Task: estimate the r²SCAN molecular dynamics result for the recoil ejection of AlCl from the surface of OH-bearing amorphous Al2O3 in reconstructed form, with HCl added at 0.9 per nm² (kick along the outward normal to the group fragment of 1 Al and 1 Cl as a whole, which has 4 Al-O bonds to the surface and whose Al lies 2.50 Å below the highest atom, 1.11 nm² cell at 0 K, one trajectory after a recoil of 20.39 eV) (remark: a learned potential made the glass).
Answer: force pulling the fragment of 1 Al and 1 Cl back (at 6.83 fs) 5.15 eV/Å, force pulling the fragment of 1 Al and 1 Cl back (at 13.87 fs) 7.39 eV/Å, force pulling the fragment of 1 Al and 1 Cl back (at 21.32 fs) 7.50 eV/Å, force pulling the fragment of 1 Al and 1 Cl back (at 30.93 fs) 6.24 eV/Å, force pulling the fragment of 1 Al and 1 Cl back (at 41.42 fs) 2.84 eV/Å and force pulling the fragment of 1 Al and 1 Cl back (at 53.42 fs) 1.89 eV/Å